Computed values

compound & case & method & remark & Mo 3d5/2 BE (vs. E$_F$, one-point calibration to experiment) [eV] & E$_B$(Mo 3d5/2) − E$_B$(substrate Mo 3d5/2) [eV] & Mo 3d5/2 core-level shift excluding final-state screening, relative to the same line of the substrate [eV] & final-state term of ΔE$_B$(Mo 3d5/2) relative to the substrate peak [eV] \\
\hline
clean Mo(110) & surface Mo atom (bonded to 10 Mo, and to Cl of the adsorbate; level with the adsorbate-free surface's top heavy atom; one of 10 alike) beside reacted WCl6 (split into Cl2W (on Mo) and 4 × Cl (on Mo)), coverage 0.89 per nm² & r2SCAN ΔSCF on r2SCAN+rVV10 geometries & its lab check passed, but had no case like this; other products may be lower & 227.75 & -0.15 & -0.03 & -0.12 \\